According to r2SCAN+rVV10, Cu (110) with a V$_{3}$B$_{4}$ (001) overlayer, lattice match 3 has a work of separation of 3.93 J m-2, a shortest distance across the interface of 2.12 Å and a work function of V$_{3}$B$_{4}$ minus that of Cu of -0.502 eV.
At the r2SCAN+rVV10 level, Im-3m Li(110) on P4/mmm MnGa(110), fit 3 shows a work of separation of 1.78 J m-2, a shortest distance across the interface of 2.61 Å and a work function of Li minus that of MnGa of -1.25 eV.
According to r2SCAN+rVV10, Pm-3m HoMg(110) on Fm-3m Cu(110), fit 3 has a work of separation of 2.86 J m-2, a shortest distance across the interface of 2.49 Å and a work function of HoMg minus that of Cu of -0.759 eV.
At the r2SCAN+rVV10 level, BaSi$_{2}$O$_{5}$ (100) with a NiGe (101) overlayer (remark: this method failed a lab check: work of separation) shows a work of separation of 0.488 J m-2.
At the r2SCAN+rVV10 level, BaZnOS (110) with a NdS (100) overlayer, lattice match 2 (remark: this method failed a lab check: work of separation) shows a work of separation of 1.31 J m-2.
According to r2SCAN+rVV10, P4/nmm ThOTe(001) on F-43m YNiSb(100) has a work of separation of 1.02 J m-2, a shortest distance across the interface of 2.53 Å and an interfacial dipole of 0.928 eV.
According to r2SCAN+rVV10, SiGe (110) with a Hg$_{2}$GeSe$_{4}$ (001) overlayer has a work of separation of 1.12 J m-2, a shortest distance across the interface of 2.24 Å and an interfacial dipole of -0.535 eV.
At the r2SCAN+rVV10 level, Mg$_{4}$Ta$_{2}$O$_{9}$ (0001) with an Au (111) overlayer, lattice match 2 (remark: this method failed a lab check: work of separation) shows a work of separation of 0.731 J m-2.
At the r2SCAN+rVV10 level, InAs (110) with a SiC (110) [F$\bar{4}$3m] overlayer shows a work of separation of 1.57 J m-2, a shortest distance across the interface of 2.26 Å and an interfacial dipole of 0.488 eV.
According to r2SCAN+rVV10, cubic ZrO$_{2}$ (110) with an InGaP$_{2}$ (100) [zincblende (110)] overlayer has a work of separation of 0.915 J m-2, a shortest distance across the interface of 1.82 Å and an interfacial dipole of 2.53 eV.
At the r2SCAN+rVV10 level, F-43m ScNiBi(110) on I-42d CuGaS2(110) shows a work of separation of 1.30 J m-2, a shortest distance across the interface of 2.23 Å and an interfacial dipole of -1.11 eV.
According to r2SCAN+rVV10, Sb$_{2}$Se$_{3}$ (100) with a BeTe (110) overlayer, lattice match 2 has a work of separation of 0.168 J m-2, a shortest distance across the interface of 2.42 Å and an interfacial dipole of 0.251 eV.
At the r2SCAN+rVV10 level, GaO$_{2}$H (100) with an Au (100) overlayer (remark: this method failed a lab check: work of separation) shows a work of separation of 0.494 J m-2.
According to r2SCAN+rVV10, BaZnO$_{2}$ (01$\bar{1}$2) with an InP (110) overlayer has a work of separation of 1.26 J m-2, a shortest distance across the interface of 2.13 Å and an interfacial dipole of 0.886 eV.
According to r2SCAN+rVV10, cubic BN (110) with a SiC (110) [F$\bar{4}$3m] overlayer has a work of separation of 1.83 J m-2, a shortest distance across the interface of 1.62 Å and an interfacial dipole of -0.0892 eV.
At the r2SCAN+rVV10 level, TiSi$_{2}$ (001) [Fddd] with an YGa$_{2}$ (11$\bar{2}$0) overlayer shows a work of separation of 2.63 J m-2, a shortest distance across the interface of 2.48 Å and a work function of YGa$_{2}$ minus that of TiSi$_{2}$ of 0.572 eV.